Simulation summary

| crystal | symmetry | method | result |
|---|---|---|---|
| Pd15AgSn4 | P4/mmm | r2SCAN | zz component of the Ag electric-field-gradient tensor in its principal axis system 0.61 ×10²¹ V/m²; η_Q(Ag) 0.00 |
| rhombohedral beta-CuSCN | - | r2SCAN | zz component of the N electric-field-gradient tensor in its principal axis system -3.56 ×10²¹ V/m²; η_Q(N) 0.00; absolute value of the nuclear quadrupole coupling constant of nitrogen 1.76 MHz; highest N NQR frequency 1.32 MHz; zz component of the S electric-field-gradient tensor in its principal axis system 21.4 ×10²¹ V/m²; η_Q(S) 0.00 |
| Cu6 Ga1 Zn2 | C2/m | r2SCAN | zz component of the Zn electric-field-gradient tensor in its principal axis system 0.35 ×10²¹ V/m²; η_Q(Zn) 0.63; absolute value of the nuclear quadrupole coupling constant of zinc 1.02 MHz; highest Zn NQR frequency 0.288 MHz; zz component of the Ga electric-field-gradient tensor in its principal axis system -1.61 ×10²¹ V/m²; η_Q(Ga) 0.43 |
| Al1 Ca1 Ir2 Ti1 | I-4m2 | r2SCAN | zz component of the Ca electric-field-gradient tensor in its principal axis system 2.63 ×10²¹ V/m²; η_Q(Ca) 0.00; absolute value of the nuclear quadrupole coupling constant of calcium 2.60 MHz; highest Ca NQR frequency 0.557 MHz; zz component of the Ti electric-field-gradient tensor in its principal axis system 1.95 ×10²¹ V/m²; η_Q(Ti) 0.00 |
| Cu2Al3 | R-3m | r2SCAN | zz component of the Cu electric-field-gradient tensor in its principal axis system -0.93 ×10²¹ V/m²; η_Q(Cu) 0.00; absolute value of the nuclear quadrupole coupling constant of copper 4.94 MHz; highest Cu NQR frequency 2.47 MHz |
| In1 O8 Rb3 V2 | P-3m1 | r2SCAN | zz component of the In electric-field-gradient tensor in its principal axis system 0.21 ×10²¹ V/m²; η_Q(In) 0.00; absolute value of the nuclear quadrupole coupling constant of indium 3.87 MHz; highest In NQR frequency 0.646 MHz; zz component of the V electric-field-gradient tensor in its principal axis system -1.91 ×10²¹ V/m²; η_Q(V) 0.00 |
| Ag2 La3 Y1 | Pmc21 | r2SCAN | zz component of the Y electric-field-gradient tensor in its principal axis system -2.64 ×10²¹ V/m²; η_Q(Y) 0.58 |
| As4 Hf1 Ni1 Pd3 Zr2 | Pm | r2SCAN | zz component of the Hf electric-field-gradient tensor in its principal axis system -6.61 ×10²¹ V/m²; η_Q(Hf) 0.08; absolute value of the nuclear quadrupole coupling constant of hafnium 539 MHz; highest Hf NQR frequency 115 MHz; zz component of the Ni electric-field-gradient tensor in its principal axis system 3.84 ×10²¹ V/m²; η_Q(Ni) 0.38 |
| Ba2 Ce1 Np1 O6 | Fm-3m | r²SCAN+U | zz component of the Ba electric-field-gradient tensor in its principal axis system 0.00 ×10²¹ V/m²; zz component of the Ce electric-field-gradient tensor in its principal axis system 0.00 ×10²¹ V/m²; zz component of the Np electric-field-gradient tensor in its principal axis system 0.00 ×10²¹ V/m²; zz component of the O electric-field-gradient tensor in its principal axis system -2.07 ×10²¹ V/m²; η_Q(O) 0.00; absolute value of the nuclear quadrupole coupling constant of oxygen 1.28 MHz |
| Br7 Fr1 Ti2 | P21/m | r²SCAN+U+rVV10 | zz component of the Fr electric-field-gradient tensor in its principal axis system 2.65 ×10²¹ V/m²; η_Q(Fr) 0.68; zz component of the Ti electric-field-gradient tensor in its principal axis system 6.32 ×10²¹ V/m²; η_Q(Ti) 0.02; absolute value of the nuclear quadrupole coupling constant of titanium 37.7 MHz; highest Ti NQR frequency 8.08 MHz |
| Br6 Co1 Zn2 | Ibam | r²SCAN+U+rVV10 | zz component of the Zn electric-field-gradient tensor in its principal axis system 1.42 ×10²¹ V/m²; η_Q(Zn) 0.50; absolute value of the nuclear quadrupole coupling constant of zinc 4.17 MHz; highest Zn NQR frequency 1.20 MHz; zz component of the Co electric-field-gradient tensor in its principal axis system 3.07 ×10²¹ V/m²; η_Q(Co) 0.60 |
| Cr1 K2 Np2 S6 | C2/m | r²SCAN+rVV10 | zz component of the K electric-field-gradient tensor in its principal axis system -2.28 ×10²¹ V/m²; η_Q(K) 0.17; absolute value of the nuclear quadrupole coupling constant of potassium 3.33 MHz; highest K NQR frequency 1.67 MHz; zz component of the Cr electric-field-gradient tensor in its principal axis system -1.02 ×10²¹ V/m²; η_Q(Cr) 0.63 |
| Cr1 Fe1 N2 | I-42d | r2SCAN | zz component of the Fe electric-field-gradient tensor in its principal axis system 1.08 ×10²¹ V/m²; η_Q(Fe) 0.00; zz component of the Cr electric-field-gradient tensor in its principal axis system -1.10 ×10²¹ V/m²; η_Q(Cr) 0.00; absolute value of the nuclear quadrupole coupling constant of chromium 4.00 MHz; highest Cr NQR frequency 2.00 MHz |
| FrAsH | C2/m | r²SCAN+rVV10 | zz component of the H electric-field-gradient tensor in its principal axis system 1.36 ×10²¹ V/m²; η_Q(H) 0.12; absolute value of the nuclear quadrupole coupling constant of hydrogen 0.094 MHz; highest H NQR frequency 0.073 MHz |
| Au1 In1 Pd2 | Pmma | r2SCAN | zz component of the In electric-field-gradient tensor in its principal axis system -5.26 ×10²¹ V/m²; η_Q(In) 0.59; absolute value of the nuclear quadrupole coupling constant of indium 98.2 MHz; highest In NQR frequency 15.9 MHz |
| Al1 Mg5 Pd1 | P4/mmm | r2SCAN | zz component of the Al electric-field-gradient tensor in its principal axis system -0.61 ×10²¹ V/m²; η_Q(Al) 0.00; absolute value of the nuclear quadrupole coupling constant of aluminum 2.15 MHz; highest Al NQR frequency 0.645 MHz |